Computed values

| formula | case | functional | remark | result |
|---|---|---|---|---|
| Sb-doped MgZnO2 (Pmc2₁), 6.25% Sb_Zn, 1.3×10²¹ cm⁻³ | ordered alloy, neutral dopants (periodic supercell), pristine r2SCAN lattice, site symmetry C_s, spin-orbit coupling excluded | TASK on r2SCAN geometries | not checked against measurements; another form is close in energy, and other methods may prefer it; dopant states pin the Fermi level, so the carrier count is an estimate | calculated average in-gap impurity band energy relative to the VBM 0.98 eV; calculated onset of the in-gap impurity band (VBM set to zero) 0.92 eV; calculated in-gap impurity band maximum above the valence band edge 1.03 eV; occupied fraction of the impurity-derived gap states 100 %; projection of the in-gap impurity band onto the Sb atom 19 %; contribution from the neighbours of Sb to the impurity band in the band gap 53 % |
| GaAlAs2:C (P-4m2, 12.5% of Ga sites, [C] = 1.4×10²¹ cm⁻³) | non-SOC calculation, ordered alloy host at its undoped r2SCAN lattice constants, periodic neutral impurity array | DFT-r2SCAN | not checked against measurements; its carriers are neither clearly free nor bound | calculated average in-gap impurity band energy relative to the VBM 1.14 eV; calculated onset of the in-gap impurity band (VBM set to zero) 0.49 eV; calculated in-gap impurity band maximum above the valence band edge 1.31 eV; occupied fraction of the impurity-derived gap states 51 %; projection of the in-gap impurity band onto the C atom 20 %; contribution from the neighbours of C to the impurity band in the band gap 36 % |